First-principles data

scission of the Si-N bond of Si(OH)₃-NH₂ (a Si3N4 model cluster) by HF₂⁻ in aqueous solution, 6 further explicit waters, etchant at 1 mol/L, associative path by ωB97M-V/C-PCM//B3LYP-D4 (remark: this method missed its lab check; the change with temperature is unreliable; ωB97M-V's Si-N barriers are far below those from measured etch rates) → log10 k (Eyring, per bond, k in s⁻¹, 80 °C, 1 M etchant) 7.1
tetragonal HfSiO₄ (I4₁/amd), yttrium substituting for hafnium complexed with yttrium substituting for hafnium, charge 0, spin 1, about C2h symmetry, nucleus: Si with 4 O at 1.59 to 1.68 Å, 1.68 Å from the atom with the most spin, mean of 2 alike by HSE → Voronoi spin population of the atom -0.013 electrons, s-projected spin magnetization within the atom's PAW sphere -0.004 electrons, l = 1 component of the spin population in the atom's PAW sphere -0.010 electrons, integrated d spin density inside the atomic PAW sphere -0.002 electrons
α-quartz SiO₂(0001) with 9.7 geminal silanols per nm² after substituting Cl for 6.3 OH per nm², one impact of a neutral 50 eV Ar atom, incident along the normal, on a line that passes 1.52 Å from Cl 0.7 Å above the top and 1.33 Å from O 2.2 Å below the top, slab at 0 K, at the moment of the greatest force on the projectile by r²SCAN (remark: not checked against measurements; one trajectory, not a mean) → P.E. w.r.t. the resting slab and a non-interacting projectile 12.52 eV
m-ZrO₂, strontium substituting for zirconium complexed with carbon substituting for oxygen, charge +1, spin 1/2, on the O site with 3 Zr at a mean 2.09 Å, about C1 symmetry, nucleus: O with 4 Zr at 2.13 to 2.28 Å, 3.09 Å from the atom with the most spin by HSE (remark: this charge is never the stable one) → isotropic hyperfine interaction with the oxygen-17 nucleus -6.03 MHz, A_dip(¹⁷O) (A∥ = A_iso + 2A_dip) -4.25 MHz, oxygen-17 quadrupole coupling constant (QCC) 0.39 MHz, asymmetry parameter of the electric-field-gradient (EFG) tensor 0.81, Voronoi spin population of the atom 0.031 electrons, s-projected spin magnetization within the atom's PAW sphere 0.001 electrons
polar orthorhombic Pca21 phase of ZrO₂ with sulfur on 3.12% of the anion sites, stress-free, Zr32O62S2 cell, uniform polarization reversal through the tetragonal structure by GGA-PBEsol (remark: the same calculation in r2SCAN+rVV10 missed its lab check; the tetragonal structure is distorted; real films switch at far lower fields) → intrinsic Ec from the steepest slope of the path (forward) 17.0 MV/cm, intrinsic coercive field from the maximum slope of the switching path, backward 15.3 MV/cm
amorphous In-Zn-O with In:Zn = 1:2, O atom (bonded to 1 In and 2 Zn at 1.88 to 2.07 Å), defect-free, quenched sample 6 by LAK on r2SCAN geometries (remark: such values missed their lab check; a learned potential made the glass) → C_Q(¹⁷O) 3.71 MHz
H_i defect in amorphous In-Ga-Zn oxide, cation ratio In:Ga:Zn = 4:1:1, 174-atom sample no. 6 by r2SCAN + transition-state theory (remark: a learned potential made the glass; the activation energy is too high, to judge by measurements) → lg(D0 / cm² s⁻¹), charge state +1, Arrhenius fit over 100–400 °C -0.4
cubic Mo₃Si (Pm3̄n), helium hopping between interstitial positions by r2SCAN+rVV10 + harmonic transition-state theory on rescaled r2SCAN geometries and vibrations (remark: not checked against measurements; most of the impurity would be trapped at vacancies, so a measured diffusivity would be lower) → log₁₀ D (D in m²/s) at 100 °C -10.2, log₁₀ D (D in m²/s) at 400 °C -8.6, log₁₀ D (D in m²/s) at 800 °C -7.9, activation energy for diffusion from the Arrhenius slope at 400 °C 0.26 eV, base-10 logarithm of the Arrhenius prefactor for diffusion in m²/s at 400 °C -6.6
hexagonal CdSe (P6₃mc), substitutional F solute on the Se site at the (0001) deformation fault (I2), charge +1 by HSE06 on r2SCAN geometries (remark: not checked against measurements) → dopant segregation energy at the site closest to the fault plane, taken from the side of the polar fault with the lower dopant energy, negative values meaning segregation is favored 0.047 eV, dopant segregation energy at the most favorable site near the fault, taken from the side of the polar fault with the lower dopant energy, negative values meaning segregation is favored 0.000 eV
gas-phase dissociative ionization e⁻ + Y(OEt)3 → Y(OEt)2⁺ + OEt + 2 e⁻ by r2SCAN-D4//ωB97X-D3(BJ) (remark: not checked against measurements; a structure keeps a stray imaginary mode) → thermochemical threshold at 0 K 9.80 eV
m-HfO₂, tantalum substituting for hafnium complexed with nitrogen substituting for oxygen, charge +1, spin 1/2, on the O site with 3 Hf at a mean 2.08 Å, about C1 symmetry, nucleus: O with 3 Hf at 2.05 to 2.13 Å, 2.79 Å from the atom with the most spin by r2SCAN on HSE06 geometries (remark: this charge is never the stable one; in a test radical the isotropic part was over 25% off the all-electron value) → isotropic hyperfine interaction with the oxygen-17 nucleus -8.15 MHz, A_dip(¹⁷O) (A∥ = A_iso + 2A_dip) -5.01 MHz
the reaction (CH3)3CNH2* → CH3C(CH2)(CH3)NH2* + H* on Rh(111) precovered with 9.9 F per nm², 1.01 nm² cell by harmonic transition-state theory on RPBE//rev-vdW-DF2 (remark: any barrier to entering the layer is left out; may be too fast, as any rise to the separated fragments isn't counted) → base-10 logarithm of the reaction probability per incident gas molecule at 300 °C, if not blocked by the layer -6.3
pre-reaction complex of the gas-phase protolysis In(CH₃)₃ + CH₃SH → In(CH₃S)(CH₃)₂ + CH₄, singlet by PW6B95-D3(BJ)//ωB97X-D3(BJ) (remark: not checked against measurements) → relative enthalpy ΔH at 298 K (isolated reactants taken as zero) -37.8 kJ mol⁻¹
β-Si₃N₄(101̄0) with 4.5 NH₂/nm² and 4.5 NH/nm², band of the N-H stretch of hydrogen-bonded NH2 bonded to Hf and Si (one mode per cell) at the reacting site after the step N-H* + HfCl4 → N-HfCl3* + HCl, 1.3 nm² cell by rev-vdW-DF2 (remark: the product may have lower forms) → average interatomic distance in the bonds that stretch 1.052 Å
TiN(111) surface with every next-layer N site occupied by NH, reaction N-H* + SiH(NMe2)3 → N-SiH(NMe2)2* + HNMe2 (first ligand exchange), 0.93 nm² cell by r2SCAN+rVV10 (remark: this method missed its lab check on barriers) → ΔE‡ (from the adsorbed state) 1.78 eV, apparent barrier referenced to separated reactants 1.10 eV, reverse activation energy from the adsorbed products 2.08 eV, overall energy barrier including desorption (largest rise from any state to a later one) 1.78 eV
wurtzite AlN (P6₃mc), hafnium substituting for aluminum complexed with calcium substituting for aluminum, charge +1, spin 1/2, about C1 symmetry, nucleus: Al with 4 N at 1.85 to 1.90 Å, 1.9 Å from the atom with the most spin, the higher in isotropic coupling's size of 2 such by DD-PBE0 on HSE06 geometries → ²⁷Al CQ 6.56 MHz, Voronoi spin population of the atom -0.005 electrons
hexagonal La₂O₃, cobalt substituting for lanthanum, net spin 5 μB at charge +1 and 4 μB at charge 0 by DD-r2SCAN (remark: such values missed their lab check) → photoluminescence linewidth at 0 K for recombination of a conduction-band electron with the defect in charge state +1 0.51 eV
0.5 ML O(3-fold hollow)/Mo(110)-(2×1), surface Mo atom (bonded to O and 10 Mo, and to Co of the adsorbate; 1.1 Å below the adsorbate-free surface's top heavy atom) beside reacted dicobalt hexacarbonyl tert-butylacetylene (rearranged), coverage 0.55 per nm² by RPBE ΔSCF on r2SCAN+rVV10 geometries (remark: its lab check passed, but had no case like this; other products may be lower) → Mo 3d5/2 BE (vs. EF, one-point calibration to experiment) 228.01 eV, Mo 3d5/2 chemical shift referenced to the substrate's own Mo 3d5/2 line 0.12 eV
bare Pt(111), ordered monolayer of the sulfonic acid C18H38O3S (R-SO3H → RSO3* + ½ H2, R = octadecyl), 4.28 molecules per nm², 2 per cell by rev-vdW-DF2 (remark: this kind of calculation missed its lab check; such changes were mostly too negative; includes a rearrangement of the surface) → ΔWF upon coating -1.49 eV
amorphous In-Ga-O with In:Ga = 1:2, Ga atom (bonded to 4 O; 2.50 Å from the defect) at interstitial H (charge -1; as a hydroxyl; nearest metals Ga at 2.4 Å, Ga at 2.5 Å, Ga at 2.7 Å, Ga at 2.8 Å and In at 3.2 Å) by r²SCAN (remark: not checked against measurements; a learned potential made the glass; it may ionize in a larger cell; metals trap two of the electrons, and in HSE06 such forms are almost never as stable as charge +1; without the cell's charged background, about 0.2 eV higher per unit of positive charge; with the core hole its sign may differ) → Ga 1s XPS binding energy shift (initial-state approximation) referenced to the mean of all Ga sites in the defect-free film -0.17 eV, initial-state Ga 1s core-level shift (CLS) from the same atom's binding energy in the pristine structure -0.18 eV
the aqueous cleavage of the Si-Si bond of Si(OH)3-Si(SiH3)(GeH3)2 (a cluster model of SiGe) by HF, 3 further explicit waters, etchant at 1 mol/L, associative path by ωB97M-V/C-PCM//B3LYP-D4 (remark: this method missed its lab check) → ΔGRC relative to isolated reactants (T = 25 °C) 26.1 kJ mol⁻¹, G(TS1) − G(separated reactants) for Si–F bond formation with H transfer at 25 °C 66.8 kJ mol⁻¹, relative Gibbs energy of intermediate 1 (adduct, 25 °C, separated reactants = 0) 42.2 kJ mol⁻¹, Gibbs free energy ΔG at 25 °C of the second transition state, in which the Si–Si bond breaks, referenced to infinitely separated reactants 64.5 kJ mol⁻¹, relative Gibbs energy ΔG of INT2 (bond cleaved, incoming group bound to the central atom, 25 °C, separated reactants as zero) 47.4 kJ mol⁻¹, Gibbs energy ΔG of the post-reactive complex relative to the reactants at infinite separation (25 °C) -90.1 kJ mol⁻¹
rutile TiO₂ with 2 Ti replaced by In and 1 oxygen vacancy in a supercell of 24 formula units, lowest arrangement found, stress-free, space group P1, the ideal rutile cell's axes a ≤ b by r2SCAN+rVV10 (remark: not checked against measurements; the rutile cell can't hold a distortion that may lower it) → lattice constant a 4.614 Å, cell length b 4.615 Å, lattice constant c 2.992 Å, volume per formula unit 31.84 Å³, maximum angular distortion of the unit cell from 90° 1.1 deg
bixbyite In₂O₃ (Ia3̄), iridium substituting for indium, on the In site with 6 O neighbours at a mean 2.18 Å, net spin 2 μB at charge +2 and 1 μB at charge +1 by HISS → configuration-coordinate difference ΔQ between the q = +2 and q = +1 equilibrium geometries 1.78 amu^½ Å, peak atomic displacement for the +2/+1 charge-state pair 0.14 Å
3C-SiC (F-43m), Al on Si's site next to B on C's site, in its lowest form at each charge by r²SCAN (remark: the pair may not be bound; not checked against measurements) → relaxation volume in charge state -2 with the Fermi level at the valence band maximum 9.1 Å³, relaxation volume in charge state -2 with the Fermi level at the conduction band minimum 10.0 Å³, dΔE_f/dε for (001) in-plane biaxial strain (positive in tension), q = -2, εF = 0 at the VBM -175 meV/%, dE_f/dε for uniaxial stress ∥ [110] (ε > 0 in tension, q = -2, EF = E_VBM, min. over orientations) -96 meV/%, max ∂E_form/∂ε for [110] uniaxial stress, tension positive, maximum taken over orientations, charge state q = -2, εF = VBM -90 meV/%